low-density a-InGaZnO4 (ρ = 4.75 g/cm³), O atom (bonded to 2 In and 1 Zn; 3.26 Å from the defect) at interstitial H (charge -1; as H on metal; nearest metals Zn at 1.6 Å, In at 2.5 Å, Zn at 2.7 Å, Zn at 3.0 Å and In at 3.1 Å) by HSE06 on r2SCAN geometries (remark: such values missed their lab check; a learned potential made the glass; usually not the lowest form at this charge; includes a lasting rearrangement of the glass) → oxygen-17 quadrupolar coupling C_Q 5.02 MHz